First-principles data

Formula, Case, Theory, Remark, Result
amorphous InGaZnO4 of low density (5.24 g/cm³), "O atom (bonded to 2 In, 1 Ga and 1 Zn; 3.97 Å from the defect) at an O vacancy (charge 0; the missing O was bonded to 2 Ga and 2 Zn; nearest metals Ga at 1.5 Å, Ga at 1.6 Å, Zn at 2.5 Å, Zn at 3.3 Å and Zn at 3.6 Å)", LAK on r²SCAN geometries, such values missed their lab check; a learned potential made the glass, ¹⁷O quadrupolar coupling constant C_Q 2.73 MHz
the gas-phase reaction Ga(NMe2) → GaH + MeN=CH2, -, ωB97M(2)//PBE0-D3(BJ), not checked against measurements; the saddle lies below the separated products, single-step barrier height in enthalpy at 298 K 155.0 kJ/mol